Q: What does G0W0@ωB97X-D3(BJ)//ωB97X-D3(BJ) give for gaseous ZrF4(PMe3) (name: tetrafluoro(trimethylphosphine)zirconium) (remark: not checked against measurements)?
A: The EB of occupied level 13 (numbered from the HOMO, degenerate levels grouped) is 25.1 eV, the EB of occupied level 14 (numbered from the HOMO, degenerate levels grouped) is 34.3 eV, the EB of occupied level 15 (numbered from the HOMO, degenerate levels grouped) is 35.5 eV and the EB of occupied level 16 (numbered from the HOMO, degenerate levels grouped) is 39.4 eV.